At the PBEsol level, TaCuGe (space group P4/nmm) shows a lowest optical phonon at the zone centre (negative if imaginary) of 75.53 cm⁻¹, a resistivity from phonons at 300 K (in the basal plane) of 41.31 μΩ cm, a resistivity from phonons at 300 K (along c) of 29.74 μΩ cm, an electron-phonon coupling constant λ of 0.307 and an electrons' mean free path at 300 K of 12.47 nm. At the MACE-MPA-0 (machine-learned potential) level, ordered Zr0.75Ti0.25Si (space group Pm, monoclinic) shows a lowest optical phonon at the zone centre (negative if imaginary) of 127.6 cm⁻¹. According to rVV10, ScAs3Se4Te2 (space group Cm, monoclinic) (in the unit cell of ScSb3Se4Te2) has a lowest optical phonon at the zone centre (negative if imaginary) of -56.14 cm⁻¹. At the r2SCAN level, Al4P2AsSb (space group R3m, rhombohedral) (at a pressure of 4 GPa) shows a lowest optical phonon at the zone centre (negative if imaginary) of 51.03 cm⁻¹, a mean lattice thermal conductivity at 300 K of 30.51 W/(m K), a lattice thermal conductivity across the c axis at 300 K of 38.58 W/(m K) and a mean lattice thermal conductivity at 300 K with a single isotope of each element of 30.75 W/(m K). At the PBEsol level, NiSn (space group P63/mmc, hexagonal) (-1.5% axial strain in the [0001] direction) shows a lowest optical phonon at the zone centre (negative if imaginary) of 139.5 cm⁻¹. At the PBEsol level, tin(IV) sulfide (SnS2) (space group Fd-3m, cubic) shows a lowest optical phonon at the zone centre (negative if imaginary) of 57.52 cm⁻¹. According to CHGNet 0.3.0 (machine-learned potential), AlBNP (space group Pmm2, orthorhombic) (remark: doubtful: it relaxed to a cell whose proportions differ from the given one's by over 8%) has a lowest optical phonon at the zone centre (negative if imaginary) of -567.0 cm⁻¹. According to HSE06, TiWCoCu (space group Pmmm, orthorhombic) (+1% axial strain in the [001] direction) has a lowest optical phonon at the zone centre (negative if imaginary) of 122.2 cm⁻¹. At the HSE06 level, ZnSc2ZrN4 (space group I-4, tetragonal) shows a lowest optical phonon at the zone centre (negative if imaginary) of 166.8 cm⁻¹. According to PBEsol, Si3CGe2 (space group I-4m2, tetragonal) (remark: doubtful: two programs disagree under PBEsol) has a lowest optical phonon at the zone centre (negative if imaginary) of 83.58 cm⁻¹. At the PET-MAD-S 1.6 (machine-learned potential) level, Hg2Zn3Se4Te (space group R3m, rhombohedral) shows a lowest optical phonon at the zone centre (negative if imaginary) of 18.18 cm⁻¹. According to HSE06, CaH4Se2Br2 (space group C2/m, monoclinic) has a lowest optical phonon at the zone centre (negative if imaginary) of -274.6 cm⁻¹. At the r2SCAN level, GdTeCl (space group P4/nmm) shows a lowest optical phonon at the zone centre (negative if imaginary) of 62.54 cm⁻¹. At the PBEsol level, CaY3Pt4Mg2 (space group C2, monoclinic) shows a lowest optical phonon at the zone centre (negative if imaginary) of 65.86 cm⁻¹. According to PET-OMat-S (machine-learned potential), cubic perovskite BaFeO3 (at a pressure of 6 GPa) has a lowest optical phonon at the zone centre (negative if imaginary) of 182.7 cm⁻¹. At the PBEsol level, BaCdIn3 (space group I-4m2, tetragonal) shows a lowest optical phonon at the zone centre (negative if imaginary) of 31.45 cm⁻¹.